[r²SCAN] Ga₂O₃ in the amorphous phase, Ga atom (neighbours O at 1.87, 1.90, 1.97, 2.02 and 2.07 Å; nearest metal Ga at 2.96 Å; 4.14 Å from the defect) at an O vacancy (charge +1; the missing O was bonded to 3 Ga; nearest metals Ga at 1.7 Å, Ga at 2.0 Å, Ga at 2.3 Å, Ga at 3.1 Å and Ga at 3.2 Å) (remark: not checked against measurements; a learned potential made the glass; this method's Ga and In couplings were 30 to 70% too small in two measured radicals; the isotropic part lacks core polarization; this form is never the stable one in HSE06): isotropic ⁶⁹Ga hyperfine interaction A_iso = 75.7 MHz, ⁶⁹Ga principal hyperfine coupling (smallest in magnitude) = 73.7 MHz, ⁶⁹Ga hyperfine principal value (intermediate in magnitude) = 73.8 MHz, ⁶⁹Ga HFC tensor principal value of greatest magnitude = 79.7 MHz